Calculated properties

Zn2AlAsSe2 in Cmc2_1, #36, carriers: electrons by a thermal average over PBEsol's bands (fitted to HSE06's) -> electrons' conductivity mass on HSE06's bands 0.145 mₑ
beryllium diphosphide (BeP2) in C2/c, #15, carriers: electrons by a thermal average over PBEsol's bands (fitted to HSE06's) -> electrons' conductivity mass on HSE06's bands 0.448 mₑ
AgScO2 in P6_3/mmc, #194, carriers: electrons by a thermal average over PBEsol's bands (fitted to HSE06's) -> electrons' conductivity mass on HSE06's bands 0.622 mₑ
zinc blende SnSi, carriers: electrons by a thermal average over PBEsol's bands (fitted to HSE06's, with spin-orbit coupling) -> electrons' conductivity mass on HSE06's bands 0.209 mₑ
monoclinic InGaO3 by a thermal average over PBEsol's bands (fitted to HSE06's) -> electrons' conductivity mass on HSE06's bands 0.262 mₑ
NaB3C in Pnma, carriers: electrons by a thermal average over PBEsol's bands (fitted to HSE06's) -> electrons' conductivity mass on HSE06's bands 0.609 mₑ
TmBiO3 in R-3, carriers: electrons by a thermal average over PBEsol's bands (fitted to HSE06's) -> electrons' conductivity mass on HSE06's bands 0.716 mₑ
zinc blende beryllium telluride, carriers: electrons by a thermal average over PBEsol's bands (fitted to HSE06's) -> electrons' conductivity mass on HSE06's bands 0.367 mₑ